Simulation summary

HISS+SOC run on triclinic Hf4NbMoC5N (space group P1) (remark: doubtful: it includes the strain energy of another functional's geometry) finished: mixing energy relative to Hf4NbMoN6 and Hf4NbMoC6 in the Amm2 structure = -9.332 meV atom⁻¹
HISS+SOC run on monoclinic Hf4NbMoC4N2 (space group C2) (remark: doubtful: it includes the strain energy of another functional's geometry) finished: mixing energy relative to Hf4NbMoN6 and Hf4NbMoC6 in the Amm2 structure = -10.43 meV atom⁻¹